Calculated properties

cubic Y₆InBiO₂ (No. 225) | LDA | density of states within about 0.4 eV of the Fermi level 0.777 states/eV per atom
orthorhombic Cs₂GeP₂ (No. 72), (100) in-plane biaxial strain of -3.6%, no out-of-plane cell relaxation | PBEsol | lowest optical phonon at the zone centre (negative if imaginary) 47.44 cm⁻¹
cubic ScPdP (No. 216), constrained to the ScPdAs lattice | HSE06 | calculated smallest direct gap 1.202 eV
cassiterite (tin dioxide), (100) in-plane biaxial strain of +2%, no out-of-plane cell relaxation | SevenNet-l3i5 (machine-learned potential) | energy relative to the unstrained cell 12.43 meV/atom | mean in-plane stress, positive in tension 7.578 GPa
orthorhombic TiIrPtCo (No. 47) | LAK | density of states within about 0.2 eV of the Fermi level 0.459 states/eV per atom | mean Fermi velocity 4.535 10⁵ m/s
Pb4SnSe2Te3 (R3m), -1.5% biaxial strain in the (0001) plane | r2SCAN | energy relative to the unstrained cell 3.372 meV/atom | mean in-plane stress, positive in tension -1.115 GPa
Rb2AuH5 (I4mm), +2.4% biaxial strain in the (001) plane | HISS+SOC | lowest optical phonon at the zone centre (negative if imaginary) 60.20 cm⁻¹
NbTa2Ge2Si4 (C222) | r2SCAN | resistivity at 300 K 37.9 μΩ cm
hexagonal YAl₃C₃ (No. 194) | GW (G0W0 from HSE06) | calculated band gap 0.73 eV
orthorhombic InAl₃Sb₄ (No. 25), uniaxial [100] strain of -0.8% | PBE0 | calculated smallest direct gap 2.303 eV
rhombohedral ZnCrF₆ (No. 148), uniaxial [0001] strain of +1.2% | r2SCAN (remark: without LO-TO splitting) | highest zone-center phonon frequency 642 cm⁻¹
orthorhombic In₄SiGeS₂Te₄ (No. 38), under an applied pressure of 0.5 GPa | HSE06 | density of states within about 0.4 eV of the Fermi level 0.340 states/eV per atom
β-strontium disilicide (No. 141) | r2SCAN | density of states within about 0.2 eV of the Fermi level 0.285 states/eV per atom | Drude plasma energy (mean over directions) 3.568 eV | Drude plasma energy (in the basal plane) 3.895 eV | resistivity times mean free path, ρλ (mean over directions) 25.58 10⁻¹⁶ Ω m² | resistivity times mean free path, ρλ (in the basal plane) 21.97 10⁻¹⁶ Ω m² | resistivity times mean free path, ρλ (along c) 38.11 10⁻¹⁶ Ω m²
hexagonal Be₂Zr (No. 191) | LAK | volume 14.0 Å³ per atom
monoclinic TlGaSSe (No. 12), uniaxial [100] strain of -3% | DD-r2SCANH | calculated smallest direct gap 1.568 eV
ZrRhAs (F-43m) | PBEsol+DMFT | largest lasting moment of a d shell in the paramagnet 0.000 μB | largest instantaneous moment of a d shell 1.192 μB